{"compound": "CaMnF6", "space_group": "R-3", "method": "DFT (r2SCAN)", "remark": "doubtful: two programs disagree under PBEsol", "VRH Poisson's ratio": 0.149}
{"compound": "monoclinic Ti4Co2CuIn4", "space_group": "No. 10", "method": "SevenNet-l3i5 (machine-learned potential)", "V/N [Å^3/atom]": 18}
{"compound": "Sc2Si4O11", "space_group": "P-1", "system": "at 3 GPa", "method": "DFT (LDA)", "CBM effective mass [mₑ]": 1.42}
{"compound": "tetragonal Mg3Cu4Al", "space_group": "No. 139", "method": "BLYP", "remark": "doubtful: it includes the strain energy of another functional's geometry", "formation energy per atom [eV/atom]": -0.2}